[optB88-vdW//rev-vdW-DF2] Al(CH2CHCH2)(N(CH3)2) adsorbed on Al/Rh-terminated RhAl(110) (remark: the same calculation in rev-vdW-DF2 missed its lab check): formation energy (against Al(s), CH4(g), NH3(g) and H2(g)) = 2.08 eV
[DD-PBE0] Cl_O in a-InGaZnO4 (cooling rate 3 K/ps), at an O site originally bonded to Zn at 1.99 Å, In at 2.03 Å, In at 2.05 Å, Fermi level at the conduction band minimum, against ½Cl2 and ½O2 (remark: a learned potential made the glass; not checked against measurements; one site in one model; includes a lasting rearrangement of the glass): formation energy (charge -1) = 2.34 eV
[optB88-vdW//rev-vdW-DF2] SiH3/NiSi2(111) (Si-terminated) (remark: the same calculation in rev-vdW-DF2 missed its lab check): formation energy (against SiH4(g) and H2(g)) = -0.67 eV
[optB88-vdW//rev-vdW-DF2] CH3CHCHC adsorbed on N/Ti-terminated TiN(100) (remark: the same calculation in rev-vdW-DF2 missed its lab check): formation energy (against CH4(g) and H2(g)) = 4.88 eV
[HSE06] water molecule taken up intact or as two OH groups by an amorphous oxide of indium, gallium and zinc in the atomic ratio 1:3:6, at a site beside a void where it rests at charge 0 as two hydroxyls, with O bonded to Zn at 1.93 Å, Zn at 1.93 Å, and O bonded to Ga at 1.86 Å, Zn at 1.92 Å, Fermi level at the conduction band minimum, against water vapour (remark: a learned potential made the glass; not checked against measurements, and a related check on crystals missed; without dispersion; one site in one model; includes a lasting rearrangement of the glass): formation energy (charge 0) = -1.63 eV
[HSE06 (relaxed in HSE06)] interstitial O in amorphous In-Ga oxide (In:Ga = 3:1), at a site where it rests at charge 0 as a peroxide ion, with O bonded to Ga at 1.95 Å, In at 2.22 Å, and O bonded to Ga at 1.93 Å, In at 2.33 Å, Fermi level at the conduction band minimum, against ½O2 (remark: a learned potential made the glass; not checked against measurements, and a related check on crystals missed; one site in one model): formation energy (charge 0) = 1.07 eV, formation energy (charge -1) = 0.98 eV, formation energy (charge -2) = 0.07 eV
[HSE06] substitutional nitrogen impurity (N_O) in amorphous In-Ga-Zn-O of composition In:Ga:Zn = 1:1:2, at an O site originally bonded to Ga at 1.84 Å, Ga at 1.88 Å, Zn at 1.97 Å, Fermi level at the conduction band minimum, against ½N2 and ½O2 (remark: a learned potential made the glass; not checked against measurements, and a related check on crystals missed; one site in one model): formation energy (charge -1) = 3.75 eV
[RPBE//rev-vdW-DF2] surface-bound Ru(CH3NC(CH3)NCH2) on ruthenium (10-15) (remark: the same calculation in rev-vdW-DF2 missed its lab check): formation energy (against Ru(s), CH4(g), NH3(g) and H2(g)) = 4.68 eV
[RPBE//rev-vdW-DF2] CHCHCHCCHO adsorbed on the Ir(111) surface (remark: the same calculation in rev-vdW-DF2 missed its lab check): formation energy (against CH4(g), H2O(g) and H2(g)) = 6.90 eV
[HSE06] O vacancy in amorphous In–Ga–Zn–O with a cation ratio In:Ga:Zn of 5:1:3, mean over sites, Fermi level at the conduction band minimum, against ½O2 (remark: a learned potential made the glass; not checked against measurements): formation energy (charge +2) = 2.55 eV
[r2SCAN+rVV10//rev-vdW-DF2] SiBrCl2 adsorbed on C49 TiSi2(021) with Si termination (a < c < b setting) (remark: the same calculation in rev-vdW-DF2 missed its lab check; some starts fell apart, so it may be short-lived): formation energy (against HCl(g), SiH4(g), HBr(g) and H2(g)) = -3.38 eV
[r2SCAN+rVV10//rev-vdW-DF2] B2 adsorbed on Al/Ni-terminated NiAl(110) (remark: the same calculation in rev-vdW-DF2 missed its lab check; the surface itself rearranges): formation energy (against BH3(g) and H2(g)) = -0.81 eV
[RPBE//rev-vdW-DF2] SiCl2F on MnP-type RhSi(011), Si-terminated, in the b < a < c axis setting (remark: the same calculation in rev-vdW-DF2 missed its lab check; some starts fell apart, so it may be short-lived): formation energy (against HF(g), SiH4(g), HCl(g) and H2(g)) = -2.77 eV
[HSE06] interstitial oxygen in amorphous indium gallium oxide (In:Ga = 1:1), at a site where it rests at charge 0 as a peroxide ion, with O bonded to Ga at 1.89 Å, In at 2.21 Å, and O bonded to In at 2.15 Å, Ga at 2.27 Å, In at 2.37 Å, Fermi level at the conduction band minimum, against ½O2 (remark: a learned potential made the glass; not checked against measurements, and a related check on crystals missed; one site in one model): formation energy (charge 0) = 1.40 eV, formation energy (charge -2) = -0.48 eV
[optB88-vdW//rev-vdW-DF2] SiHN(C(CH3)(NCH3))(CH3) adsorbed on Si-terminated IrSi(011) (axes b < a < c) (remark: the same calculation in rev-vdW-DF2 missed its lab check): formation energy (against CH4(g), NH3(g), SiH4(g) and H2(g)) = 1.08 eV
[r2SCAN+rVV10//rev-vdW-DF2] PO adsorbed on the Rh(211) surface (remark: the same calculation in rev-vdW-DF2 missed its lab check; the slab's lower magnetic state isn't used): formation energy (against H2O(g), PH3(g) and H2(g)) = -3.03 eV
[r2SCAN+rVV10//rev-vdW-DF2] CH3C(O)CHC(CH2)O adsorbed on Sc/Si-terminated ScSi(010) (axes c < a < b) (remark: the same calculation in rev-vdW-DF2 missed its lab check; the program warned about an electronic state): formation energy (against CH4(g), H2O(g) and H2(g)) = 2.62 eV
[r2SCAN+rVV10//rev-vdW-DF2] CH3NH adsorbed on the Mo(321) surface (remark: the same calculation in rev-vdW-DF2 missed its lab check): formation energy (against CH4(g), NH3(g) and H2(g)) = -0.84 eV
[HSE06] interstitial F in a non-crystalline In-Ga-Zn mixed oxide (In:Ga:Zn = 4:1:1 by moles of metal), at a site where it rests at charge -1 as a fluoride ion, with F bonded to In at 2.16 Å, In at 2.27 Å, Zn at 2.41 Å, Fermi level at the conduction band minimum, against ½F2 (remark: a learned potential made the glass; not checked against measurements; one site in one model): formation energy (charge -1) = -3.14 eV
[optB88-vdW//rev-vdW-DF2] SiH2Cl/TaSi2(10-12) (Si-terminated) (remark: the same calculation in rev-vdW-DF2 missed its lab check): formation energy (against SiH4(g), HCl(g) and H2(g)) = -1.58 eV
[rev-vdW-DF2] Al(CH3)Cl on the γ-TiAl(110) surface terminated by Al (remark: this method missed its lab check): formation energy (against Al(s), CH4(g), HCl(g) and H2(g)) = -1.74 eV
[rev-vdW-DF2] CH3CO/RuAl(100) (Al-terminated) (remark: this method missed its lab check): formation energy (against CH4(g), H2O(g) and H2(g)) = 1.45 eV
[rev-vdW-DF2] SiC/Al3Ti(110) (Al-terminated) (remark: this method missed its lab check): formation energy (against CH4(g), SiH4(g) and H2(g)) = 1.21 eV
[optB88-vdW//rev-vdW-DF2] SiClF2/CoSi(100) with mixed Co/Si termination (remark: the same calculation in rev-vdW-DF2 missed its lab check): formation energy (against HF(g), SiH4(g), HCl(g) and H2(g)) = -4.73 eV